Computed values

Si15C (Amm2); SevenNet-0 (machine-learned potential) (remark: without LO-TO splitting); highest Γ-point phonon frequency 574 cm^-1
LaYPt4Ga4 (P4mm); PET-MAD-S 1.6 (machine-learned potential) (remark: without LO-TO splitting); highest Γ-point phonon frequency 240 cm^-1
ZnMg5S5Se (P2); PET-OMAD-S (machine-learned potential) (remark: without LO-TO splitting); highest Γ-point phonon frequency 372 cm^-1
ordered Mg0.25Hg0.25Zn0.5O (P3m1), under +6.75% shear between [0001] and [1-100]; PBEsol+D3(BJ) (remark: without LO-TO splitting); highest Γ-point phonon frequency 611 cm^-1
Cd4HgS5 (Imm2), +1% biaxial strain in the (001) plane; PET-MAD-S 1.6+D3(BJ) (machine-learned potential) (remark: without LO-TO splitting); highest Γ-point phonon frequency 291 cm^-1
ordered Sn0.375Si0.625 (Cmm2); PET-OMat-S (machine-learned potential) (remark: without LO-TO splitting); highest Γ-point phonon frequency 418 cm^-1
CdCu2O3 (I-4m2); PET-OMat-S (machine-learned potential) (remark: without LO-TO splitting); highest Γ-point phonon frequency 450 cm^-1
cesium gold selenide CsAuSe (Cmcm); DFT-r2SCAN (remark: without LO-TO splitting); highest Γ-point phonon frequency 228 cm^-1